crystal & symmetry & case & method & remark & result \\
\hline
cubic O$_3$SrTi & - & substitutional Er impurity at the Ti site (Er$_\text{Ti}$) & DD-RSH-CAM & set by a bond between the host's own atoms, which hardly bind the guest; this method missed its lab check; 4f levels left out & charge-state transition level (−1/+1) referenced to the VBM 1.11 eV; charge-state transition level (−1/+1) under the CBM 3.16 eV \\
ordered AlSb$_{0.5}$As$_{0.5}$ & P-4m2, tetragonal & interstitial Au (Au$_\text{i}$), alloy with ordered site occupancies & G0W0@r2SCAN + r2SCAN+rVV10 relaxation energies & a lower state may be missing; spin-orbit coupling matters here, and is left out; less sure for a partly filled d or f shell; not converged with the cell's size; not checked against measurements & charge-state transition level (−1/+1) referenced to the VBM 1.16 eV \\
zircon-type HfO$_4$Si & - & substitutional Sn impurity at the Hf site (Sn$_\text{Hf}$), net spin moment: 1 μB for charge -1, 0 μB for charge -2 & HISS & one charge is never the lowest (negative U); this method missed its lab check & charge-state transition level (−2/−1) referenced to the VBM 5.79 eV; charge-state transition level (−2/−1) under the CBM 2.42 eV \\
ordered Hf$_{0.5}$Zr$_{0.5}$O$_2$ & Pc, monoclinic & O self-interstitial (O$_\text{i}$), spin-polarized, total moment 0 μB at charge state +2 and 1 μB at charge state +1, not the lowest-energy structure but a metastable one at charge state +1 & r²SCAN & one charge is never the lowest (negative U); this method missed its lab check & charge-state transition level (+1/+2) referenced to the VBM 0.46 eV; charge-state transition level (+1/+2) under the CBM 4.00 eV \\
interstitial Cl inside the layer in free-standing monolayer ZrNCl (β) & - & - & r2SCAN+rVV10 with spin–orbit coupling & the same atoms are lower as another defect; its charges may be different centres; such values missed their lab check & charge-state transition level (+1/+2) referenced to the VBM -0.33 eV; charge-state transition level (+1/+2) under the CBM 2.52 eV; charge-state transition energy E(+2/+1) on the absolute vacuum scale -7.27 eV; charge-state transition level (0/+1) referenced to the VBM 1.27 eV; charge-state transition level (0/+1) under the CBM 0.92 eV; charge-state transition energy E(+1/0) on the absolute vacuum scale -5.68 eV \\
w-AlN & - & substitutional Pd impurity at the Al site (Pd$_\text{Al}$), net spin moment: 2 μB for charge +1, 3 μB for charge 0 & DD-r2SCAN & - & charge-state transition level (0/+1) referenced to the VBM 1.46 eV; charge-state transition level (0/+1) under the CBM 5.18 eV \\
silver adatom on free-standing single-layer 1T-HfS$_2$ & - & - & rev-vdW-DF2 & a shallow level, mostly set by the cell's size; depends on the cell's size; such values missed their lab check & charge-state transition level (0/+1) referenced to the VBM 1.00 eV; charge-state transition level (0/+1) under the CBM 0.22 eV; charge-state transition energy E(+1/0) on the absolute vacuum scale -5.52 eV \\
ordered GeSe$_{0.75}$S$_{0.25}$ & P-1, triclinic & interstitial Ti (Ti$_\text{i}$), alloy with ordered site occupancies & r2SCAN+rVV10 with HSE06 band edges & a lower state may be missing; less sure for a partly filled d or f shell; a charge may not be stable & charge-state transition level (+3/+4) referenced to the VBM 0.05 eV; charge-state transition level (+3/+4) under the CBM 1.40 eV; charge-state transition level (−1/0) referenced to the VBM 1.10 eV; charge-state transition level (−1/0) under the CBM 0.35 eV; charge-state transition level (−2/−1) referenced to the VBM 1.33 eV; charge-state transition level (−2/−1) under the CBM 0.12 eV \\
theta-Al$_2$O$_3$ & - & N-N pair (N$_\text{O}$–N$_\text{O}$), most stable configuration of each charge state & HSE & its two charges lie on unlike sites or axes; not checked against measurements & charge-state transition level (0/+2) referenced to the VBM 1.55 eV; pressure derivative of the (+2/0) level position above the valence-band maximum -10 meV/GPa; linear pressure coefficient of E$_{CBM}$ − ε(+2/0) 55 meV/GPa \\
rhombohedral YOF & R-3m & Ag on Y's site & G0W0@r2SCAN + r2SCAN relaxation energies & less sure for a partly filled d or f shell; the host's gap may be too narrow; not converged with the cell's size; not checked against measurements & charge-state transition level (−1/0) referenced to the VBM 1.85 eV; charge-state transition level (−2/−1) referenced to the VBM 2.93 eV \\
CN$_4$Si$_2$ & Aea2, orthorhombic & substitutional As impurity at the C site (As$_\text{C}$) & HSE & a lower state may be missing; a charge may not be stable; the carriers may be the host's own; the host's gap may be too narrow; this method missed its lab check & charge-state transition level (0/+1) referenced to the VBM 0.09 eV \\
diamond cubic Si & - & Si self-interstitial (Si$_\text{i}$), spin-polarized, total moment 1 μB at charge state +1 and 0 μB at charge state 0, not the lowest-energy structure but a metastable one at charge state +1 & HSE & one charge is never the lowest (negative U) & charge-state transition level (0/+1) referenced to the VBM 0.34 eV; charge-state transition level (0/+1) under the CBM 0.80 eV \\
a-SiO$_2$ with one OH per six Si and one extra Y atom & - & mean of per-cell minimum-energy sites & r²SCAN & not checked against measurements; the glass is a bond-switching model & charge-state transition level (+1/+3) referenced to the VBM 1.64 eV; charge-state transition level (0/+1) referenced to the VBM 5.28 eV \\
monoclinic ZrO2 & P21/c & Ga on Zr's site, net spin 3 μB at charge +2 and 2 μB at charge +1 & HISS & the same atoms are lower as another defect; the host itself traps this carrier about as well; this method missed its lab check & charge-state transition level (+1/+2) referenced to the VBM 0.77 eV; charge-state transition level (+1/+2) under the CBM 5.36 eV \\
Ni_i in amorphous La$_2$Hf$_2$O$_7$ & - & mean of per-cell minimum-energy sites & HSE06 on r2SCAN geometries & not checked against measurements; a learned potential made the glass & charge-state transition level (+2/+3) referenced to the VBM 0.97 eV; charge-state transition level (+1/+2) referenced to the VBM 2.72 eV; charge-state transition level (0/+1) referenced to the VBM 3.73 eV \\
CaF$_2$ & Fm-3m, cubic & substitutional Re impurity at the Ca site (Re$_\text{Ca}$) & r2SCAN with HSE06 band edges & spin-orbit coupling matters here, and is left out; less sure for a partly filled d or f shell; the host's gap may be too narrow & charge-state transition level (+1/+2) referenced to the VBM 4.42 eV; charge-state transition level (+1/+2) under the CBM 5.03 eV; charge-state transition level (0/+1) referenced to the VBM 6.78 eV; charge-state transition level (0/+1) under the CBM 2.67 eV; charge-state transition level (−1/0) referenced to the VBM 7.20 eV; charge-state transition level (−1/0) under the CBM 2.24 eV \\
quartz (O$_2$Si) & P3$_2$21, trigonal & C-P pair (C$_\text{O}$–P$_\text{Si}$), net spin moment: 0 μB for charge +3, 1 μB for charge +2 & HSE & one charge is never the lowest (negative U); the pair isn't bound at some charges; an unsure charge correction & charge-state transition level (+2/+3) referenced to the VBM 1.40 eV; charge-state transition level (+2/+3) under the CBM 6.42 eV \\
clausthalite (PbSe) & - & interstitial Mo (Mo$_\text{i}$) & HSE & a lower state may be missing; spin-orbit coupling matters here, and is left out; less sure for a partly filled d or f shell; a charge may not be stable; this method missed its lab check & charge-state transition level (+3/+4) referenced to the VBM 0.23 eV; charge-state transition level (+3/+4) under the CBM 0.49 eV; charge-state transition level (+2/+3) referenced to the VBM 0.44 eV; charge-state transition level (+2/+3) under the CBM 0.28 eV \\
zinc-blende GaAs & F-43m & interstitial Pt, net spin 1 μB at charge +1 and 0 μB at charge 0 & r²SCAN & this method missed its lab check & charge-state transition level (0/+1) referenced to the VBM 0.11 eV; charge-state transition level (0/+1) under the CBM 0.85 eV \\
zinc-blende GaP & F-43m, cubic & substitutional Rh impurity at the Ga site (Rh$_\text{Ga}$), net spin moment: 3 μB for charge -1, 2 μB for charge -2 & HISS & this method missed its lab check & charge-state transition level (−2/−1) referenced to the VBM 2.06 eV; charge-state transition level (−2/−1) under the CBM 0.48 eV \\
zinc-blende CSi & - & C self-interstitial (C$_\text{i}$), net spin moment: 1 μB for charge +1, 2 μB for charge 0 & HISS & the spin is unsure; this method missed its lab check & charge-state transition level (0/+1) referenced to the VBM 1.91 eV; charge-state transition level (0/+1) under the CBM 0.84 eV \\
ordered In$_{0.5}$Al$_{0.5}$P & P-4m2, tetragonal & interstitial H (H$_\text{i}$) & G0W0@r2SCAN + r2SCAN relaxation energies & a lower state may be missing; not converged with the cell's size; not checked against measurements & charge-state transition level (−1/+1) referenced to the VBM 1.30 eV \\
MgZn7Se8 & F-43m & interstitial B, an ordered alloy & HSE & a lower state may be missing; the host's gap may be too narrow; this method missed its lab check & charge-state transition level (0/+1) referenced to the VBM 1.96 eV; charge-state transition level (0/+1) under the CBM 0.54 eV; charge-state transition level (−1/0) referenced to the VBM 2.28 eV; charge-state transition level (−1/0) under the CBM 0.21 eV \\
chlorine adatom defect on an unsupported 2H-MoS$_2$ monolayer with 4% in-plane biaxial tensile strain & - & - & dielectric-dependent range-separated hybrid r2SCAN & such values missed their lab check & charge-state transition level (0/+1) referenced to the VBM 0.56 eV; charge-state transition level (0/+1) under the CBM 1.19 eV; charge-state transition energy E(+1/0) on the absolute vacuum scale -5.80 eV; charge-state transition level (−1/0) referenced to the VBM 1.36 eV; charge-state transition level (−1/0) under the CBM 0.39 eV; charge-state transition energy E(0/-1) on the absolute vacuum scale -5.00 eV \\
zinc-blende InP & - & substitutional Pd impurity at the In site (Pd$_\text{In}$), net spin moment: 2 μB for charge +1, 3 μB for charge 0 & r²SCAN & the same atoms are lower as another defect; the spin is unsure; this method missed its lab check & charge-state transition level (0/+1) referenced to the VBM 0.08 eV; charge-state transition level (0/+1) under the CBM 0.95 eV \\
zircon (O$_4$SiZr) & - & Y-Y pair (Y$_\text{Zr}$–Y$_\text{Zr}$), most stable configuration of each charge state & DD-r2SCAN & the pair may not be bound; not checked against measurements & charge-state transition level (−2/−1) referenced to the VBM 1.45 eV; pressure derivative of the (-1/-2) level position above the valence-band maximum 0 meV/GPa; linear pressure coefficient of E$_{CBM}$ − ε(-1/-2) 27 meV/GPa \\
baddeleyite-type HfO$_2$ & - & Y-vacancy pair (Y$_\text{Hf}$–V$_\text{O}$), O site in a shell of 3 Hf, mean radius 2.08 Å, charge states 0 and -1 with net moments of 1 μB and 0 μB respectively & r²SCAN & this method missed its lab check & charge-state transition level (−1/0) referenced to the VBM 3.79 eV; charge-state transition level (−1/0) under the CBM 0.80 eV \\
rutile SnO2 & P42/mnm & Hg on Sn's site, in its lowest form at each charge & DD-r2SCAN & not checked against measurements & charge-state transition level (0/+1) referenced to the VBM 1.04 eV; pressure derivative of the (+1/0) level position above the valence-band maximum 21 meV/GPa; linear pressure coefficient of E$_{CBM}$ − ε(+1/0) 32 meV/GPa \\
C & Fd-3m & B on C's site next to Sn on C's site, in its lowest form at each charge & HSE & - & charge-state transition level (0/+1) referenced to the VBM 1.28 eV; pressure derivative of the (+1/0) level position above the valence-band maximum 5 meV/GPa; linear pressure coefficient of E$_{CBM}$ − ε(+1/0) 0 meV/GPa \\
ordered ZnSe$_{0.25}$S$_{0.75}$ & P-43m, cubic & substitutional La impurity at the Zn site (La$_\text{Zn}$), alloy with ordered site occupancies & HSE06 + a hydrogenic model with r2SCAN's band mass & less sure for a partly filled d or f shell; the host's gap may be too narrow; this method missed its lab check & charge-state transition level (0/+1) referenced to the VBM 3.00 eV; charge-state transition level (0/+1) under the CBM 0.03 eV \\
Al$_3$N$_4$Y & Cm, monoclinic & substitutional vanadium impurity at the Al site, ordered compound, not a random alloy, Wyckoff site 2a, 4 × N at d$_{avg}$ = 1.95 Å & r2SCAN with HSE06 band edges & less sure for a partly filled d or f shell; the host's gap may be too narrow; this method missed its lab check & charge-state transition level (+1/+2) referenced to the VBM 1.63 eV; charge-state transition level (+1/+2) under the CBM 2.08 eV; charge-state transition level (0/+1) referenced to the VBM 2.16 eV; charge-state transition level (0/+1) under the CBM 1.55 eV \\
beta-N$_4$Si$_3$ & - & Al-C pair (Al$_\text{Si}$–C$_\text{Si}$), most stable configuration of each charge state & DD-r2SCAN & the pair may not be bound; its two charges lie on unlike sites or axes; not checked against measurements & charge-state transition level (−2/−1) referenced to the VBM 5.12 eV; pressure derivative of the (-1/-2) level position above the valence-band maximum 48 meV/GPa; linear pressure coefficient of E$_{CBM}$ − ε(-1/-2) -34 meV/GPa \\